First-principles data

initially bare InP(110), after adsorbing 10.9 Br per nm², 1.47 nm² cell
functional: r²SCAN+rVV10
remark: a rebuilt layer, which a real surface needn't reach; from a provisional projection
mean ICOHP per Br-In bond, added Br with 1 In neighbors: -5.36 eV
mean bromine–indium bond order (ICOBI) for added bromine bound to 1 In: 0.89